Simulation summary

We ran rVV10 on a N-on-C substitution in ZnV<sub>4</sub>GeC<sub>2</sub> (No. 187) (1 in 8) (remark: doubtful: it includes the strain energy of another functional's geometry) and found that its substitution energy is -1.16 eV. When a Cl-on-S substitution (site 2 of 2) in GaIn<sub>5</sub>Se<sub>4</sub>S<sub>2</sub> (No. 156) (1 in 6) is calculated with rVV10, the substitution energy is 0.52 eV. When a Mn-on-In substitution in alpha′-InAg<sub>3</sub> (1 in 8) is calculated with BEEF-vdW (remark: doubtful: the cell isn't fully relaxed), the substitution energy is 0.63 eV. When a Cd-on-Cu substitution in Cu<sub>2</sub>La<sub>2</sub>O<sub>5</sub> (No. 55) (1 in 8) is calculated with TM (remark: doubtful: it includes the strain energy of another functional's geometry), the substitution energy is 0.23 eV. When a P-on-N substitution in WN<sub>2</sub> (No. 227) (1 in 16) is calculated with DFT-PBEsol, the substitution energy is 2.20 eV. We ran TM on a Ga-on-Si substitution (next to 10 Ni) in Ni<sub>7</sub>CoSi<sub>2</sub>Ge<sub>2</sub> (No. 6) (1 in 4) (remark: doubtful: it includes the strain energy of another functional's geometry) and found that its substitution energy is 0.60 eV. We ran r2SCAN+SOC on Mg substituting for Ga (site 1 of 4) in Ga6P2As3Sb (Pmm2) (1 in 12) (remark: doubtful) and found that its substitution energy is 0.31 eV. We ran hybrid DFT (HSE06) on a Ga-on-Mg substitution in ZnMgS<sub>2</sub> (No. 115) (1 in 8) (remark: doubtful: it includes the strain energy of another functional's geometry) and found that its substitution energy is 3.07 eV. We ran MS0 on Zr substituting for Sc in Sc2TiB6 (P-31m) (1 in 12) (remark: doubtful: it includes the strain energy of another functional's geometry) and found that its substitution energy is -0.47 eV. We ran r2SCAN+D3(BJ) on an As-on-S substitution in Cu<sub>3</sub>CsS<sub>2</sub> (No. 164) (1 in 12) and found that its substitution energy is 2.43 eV. We ran SOGGA on a Zn-on-Cu substitution in SnCuHf (No. 157) (1 in 9) (remark: doubtful: it includes the strain energy of another functional's geometry) and found that its substitution energy is 0.38 eV. When a Cl-on-Se substitution (next to 3 Ta) in a sheet of MoTaSe<sub>4</sub> (1 in 24) is calculated with DFT-PBEsol, the substitution energy is -0.75 eV. When Mn substituting for Ni (site 3 of 3) in La2Ni3P4 (P-4m2) (1 in 12) is calculated with DFT-PBEsol, the substitution energy is 1.11 eV. We ran DFT-PBEsol on Ga substituting for Ge in TiGeO4 (Cmmm) (1 in 4) and found that its substitution energy is 1.23 eV. We ran hybrid DFT (HSE06) on Ge substituting for C in Mn2ZnC (R-3m) (1 in 7) and found that its substitution energy is 1.87 eV. When P substituting for Se (site 1 of 2) in NbSe2Br2 (C2/m) (1 in 20) is calculated with r2SCAN+D3(BJ)-ATM (remark: doubtful: it includes the strain energy of another functional's geometry), the substitution energy is 0.71 eV. When a W-on-Ti substitution in Pt<sub>6</sub>TiMg (No. 123) (1 in 4) is calculated with DFT-PBEsol, the substitution energy is 2.25 eV. We ran hybrid DFT (HSE06) on a Ca-on-Ba substitution in ZnLa<sub>2</sub>BaO<sub>5</sub> (No. 140) (1 in 4) and found that its substitution energy is 0.64 eV. When a Ta-on-vanadium substitution in VLuO<sub>4</sub> (No. 63) (1 in 6) is calculated with DFT-PBEsol, the substitution energy is -0.75 eV. We ran hybrid DFT (HSE06) on a Zn-on-Ge substitution in CaGeO<sub>3</sub> perovskite (No. 62) (1 in 8) and found that its substitution energy is 5.54 eV. We ran hybrid DFT (HSE06) on a Sr-on-U substitution in USi<sub>3</sub> (No. 221) (1 in 8) (remark: doubtful) and found that its substitution energy is 2.85 eV. We ran DFT-PBEsol on a Co-on-Ni substitution (5-fold site) in Ni<sub>3</sub>CuSr<sub>2</sub>Sb<sub>4</sub> (No. 21) (1 in 9) and found that its substitution energy is 0.42 eV. We ran vdW-DF-cx on a Po-on-Se substitution (next to 1 Be) in BeMgSe<sub>2</sub> (No. 8) (1 in 24) (remark: doubtful: it includes the strain energy of another functional's geometry) and found that its substitution energy is 1.86 eV. We ran rev-vdW-DF2 on a Zn-on-Si substitution in Ir<sub>3</sub>Si (No. 140) (1 in 8) (remark: doubtful: it includes the strain energy of another functional's geometry) and found that its substitution energy is 2.04 eV.